Simulation summary

1. (11-20) trigonal AlGa2P2As surface (P3m1, No. 156), slab thickness = 3.9 Å: GGA-PBEsol mean distance to the nearest neighbour 2.312 Å, distance between the film's outermost nuclei 2.598 Å, shortest distance between two atoms 2.285 Å
2. (100) orthorhombic MoTi surface (Cmmm, No. 65), slab thickness = 9.5 Å: GGA-PBE mean distance to the nearest neighbour 2.620 Å, distance between the film's outermost nuclei 7.830 Å, shortest distance between two atoms 2.575 Å
3. (010) marcasite-type iron diphosphide surface (Pnnm, No. 58), slab thickness = 16.8 Å: GGA-PBEsol (remark: doubtful) mean distance to the nearest neighbour 2.204 Å, distance between the film's outermost nuclei 15.60 Å, shortest distance between two atoms 2.116 Å
4. In2AlP3 (Imm2), (010) surface, 12.2 Å film: GGA-PBEsol mean distance to the nearest neighbour 2.422 Å, distance between the film's outermost nuclei 10.39 Å, shortest distance between two atoms 2.360 Å
5. Pb2SSe (C2/m), (010) surface, 4.2 Å film: DFT-LDA mean distance to the nearest neighbour 2.715 Å, distance between the film's outermost nuclei 2.360 Å, shortest distance between two atoms 2.670 Å
6. stishovite (silicon dioxide), (100) surface plane, slab thickness = 8.5 Å: GGA-PBE mean distance to the nearest neighbour 1.743 Å, distance between the film's outermost nuclei 8.147 Å, shortest distance between two atoms 1.698 Å
7. (100) orthorhombic Al4GaP5 surface (Imm2, No. 44), slab thickness = 7.8 Å: r²SCAN mean distance to the nearest neighbour 2.329 Å, distance between the film's outermost nuclei 6.191 Å, shortest distance between two atoms 2.316 Å
8. HfVSe4 (P2/m), sheet, 2 layers: PBE+D3(BJ) mean distance to the nearest neighbour 2.553 Å, height between the outermost atoms 9.239 Å, mean spacing of the layers 5.987 Å
9. CoWP (Pnma), (001) surface, 6.7 Å film: r²SCAN mean distance to the nearest neighbour 2.235 Å, distance between the film's outermost nuclei 5.512 Å, shortest distance between two atoms 2.139 Å
10. (100) orthorhombic copper germanium telluride surface (Imm2, No. 44), slab thickness = 6.4 Å: GGA-PBEsol mean distance to the nearest neighbour 2.512 Å, distance between the film's outermost nuclei 4.741 Å, shortest distance between two atoms 2.479 Å
11. (11-20) rhombohedral TiCs2Cl3Br3 surface (R3m, No. 160), slab thickness = 7.4 Å: GGA-PBEsol mean distance to the nearest neighbour 2.649 Å, distance between the film's outermost nuclei 7.096 Å, shortest distance between two atoms 2.279 Å
12. HfSSe (Cm), sheet, 1 layer: PBE+D3(BJ) mean distance to the nearest neighbour 2.576 Å, height between the outermost atoms 3.281 Å, lattice constant a 3.671 Å, lattice constant b 19.03 Å